PBEsol run on Sc3GeTe2 [Fddd, orthorhombic], (001) surface, 6.0 Å film finished: vacuum work function = 3.8 eV
PBEsol run on Si4C3Ge [Pm, monoclinic], neutral point defect Si_{Ge}, 32-atom cell finished: DOS near EF (about ±0.4 eV) = 0.134 states/eV per atom
HSE06 run on CsLi3Nb4S12 [Im-3, cubic] finished: mass per unit volume = 3.836 g/cm3, mean nearest-neighbor separation = 2.490 Å, length of lattice vector a = 9.236 Å, average distance from Nb to its 6 nearest neighbors = 2.438 Å
HSE12s run on MgYAu2 [P4/mmm, tetragonal], (110) surface, 9.6 Å film finished: computed band-gap energy = 0.0 eV